Simulation summary

Crystal & Symmetry & Case & Theory & Calculated lowest direct band-gap energy E$_{dir}$ [eV] \\
\hline
(110)-oriented RbAuO surface & I4/mmm & 7.0 Å thick film & HSE06@PBE & 2.913 \\
(11$\bar{2}$0)-oriented ordered Mg$_{0.25}$Cd$_{0.25}$Zn$_{0.5}$O surface & P3m1 & 5.0 Å thick film & HSE06@PBE & 2.998 \\